Simulation summary

PW6B95-D3(BJ)//ωB97X-D3(BJ) predicts that the product complex of the gas-phase ligand exchange WO(CH3)Cl3 + Al(CH3)3 → WO(CH3)2Cl2 + Al(CH3)2Cl (singlet) (remark: not checked against measurements) has an enthalpy at 298 K relative to the separated reactants of -149.7 kJ/mol.
ωB97M-V//ωB97X-D3(BJ) gives the product complex of the gas-phase protolysis Ta((CH3)3CN)(N(CH3)2)3 + (CH3)3CNH2 → Ta((CH3)3CNH)((CH3)3CN)(N(CH3)2)2 + HN(CH3)2 (in the singlet electronic state) (remark: not checked against measurements) an enthalpy at 298 K relative to the separated reactants of -41.7 kJ/mol.
ωB97M-V//ωB97X-D3(BJ) gives the pre-reactive complex for the protonolysis reaction Nb(CH3O)5 + HCOOH → Nb(CH3O)4(HCOO) + CH3OH in the gas phase (in the singlet electronic state) (remark: not checked against measurements) an enthalpy at 298 K relative to the separated reactants of -38.0 kJ/mol.
PW6B95-D3(BJ)//ωB97X-D3(BJ) predicts that the Al(CH3)2Cl···(CH3)2NNH2 reactant complex on the gas-phase protonolysis pathway to Al(CH3N(CH3)NH)(CH3)Cl + CH4 (in the singlet electronic state) (remark: not checked against measurements) has an enthalpy at 298 K relative to the separated reactants of -128.7 kJ/mol.
PW6B95-D3(BJ)//ωB97X-D3(BJ) gives the AlH(CH3)Cl···Ti(CH3)Cl3 product complex formed by gas-phase ligand exchange between AlH(CH3)2 and TiCl4 (in the singlet electronic state) (remark: not checked against measurements) an enthalpy at 298 K relative to the separated reactants of -96.6 kJ/mol.
ωB97M-V//ωB97X-D3(BJ) gives the reactant complex (RC) for Ta(N(CH3)2)5 + H → Ta(CH3NCH2)(N(CH3)2)4 + H2, a gas-phase abstraction (2S+1 = 2) (remark: not checked against measurements) an enthalpy at 298 K relative to the separated reactants of -54.8 kJ/mol.
PW6B95-D3(BJ)//ωB97X-D3(BJ) predicts that the reactant complex of the gas-phase abstraction SiH(N(CH3)2)3 + Br → Si(N(CH3)2)3 + HBr (2S+1 = 2) (remark: not checked against measurements) has an enthalpy at 298 K relative to the separated reactants of -64.4 kJ/mol.
ωB97M-V//ωB97X-D3(BJ) predicts that the reactant complex of the gas-phase oxidative addition Rh(EtCp) + CH3CH2I → Rh(C2H5)(EtCp)I (triplet spin state) (remark: not checked against measurements) has an enthalpy at 298 K relative to the separated reactants of -94.5 kJ/mol.
PBE0-D3(BJ)//ωB97X-D3(BJ) predicts that the reactant complex of the gas-phase protolysis Rh(Me-amd)(CO)2 + HBr → RhBr(CO)2 + HMe-amd (singlet; HMe-amd: N,N'-dimethylacetamidine, Me-amd: N,N'-dimethylacetamidinate) (remark: not checked against measurements) has an enthalpy at 298 K relative to the separated reactants of -39.5 kJ/mol.
PW6B95-D3(BJ)//ωB97X-D3(BJ) predicts that the reactant complex of the gas-phase oxidative addition Ru(C2H5)Cp(CO) + HF → RuH(C2H5)CpF(CO) (in the singlet electronic state) (remark: not checked against measurements) has an enthalpy at 298 K relative to the separated reactants of -32.4 kJ/mol.
PBE0-D3(BJ)//ωB97X-D3(BJ) predicts that the reactant complex of the gas-phase protolysis Pt(CH3)2(cod) + CH3CH(CH3)OH → Pt(CH3CH(CH3)O)(CH3)(cod) + CH4 (singlet; cod: 1,5-cyclooctadiene) (remark: not checked against measurements) has an enthalpy at 298 K relative to the separated reactants of -29.5 kJ/mol.
r²SCAN-D4//ωB97X-D3(BJ) gives the InHCl2···GeH3Cl product complex formed by gas-phase ligand exchange between InCl3 and GeH4 (in the singlet electronic state) (remark: not checked against measurements) an enthalpy at 298 K relative to the separated reactants of -23.0 kJ/mol.